Ba₂C₄CaMgO₁₂ (Pm) was studied in DFT (PBEsol), where its conduction-band effective mass equals 2.02 m₀.